Formula; Case; Method; Remark; Transition level above valence band of 4H-SiC (+2/+1) [eV]
P on Si's site with added H near the interface of nitrided SiO2 on the polar faces of 4H-SiC; nitrided SiO2/4H-SiC interface 1 (Si face, (0001)), 3.3 Å into the 4H-SiC; r2SCAN; "one site in one model; the passivant doesn't stay bonded at the defect; its depth differs with its charge; the same calculation in HSE06 missed its lab check"; 0.33